At the r²SCAN on HSE06 geometries level, the (Cᵢ + Fᵢ) complex in Si (charge 0, spin 1/2, about Cs symmetry, nucleus: Si with 1 C at 1.85 Å and 3 Si at 2.34 to 2.46 Å, 1.85 Å from the atom with the most spin) (remark: sensitive to the k-mesh; the isotropic part lacks core polarization) shows an isotropic ²⁹Si hyperfine coupling a of 31.2 MHz and an axial ²⁹Si hyperfine coupling b (A∥ = a + 2b) of -0.71 MHz.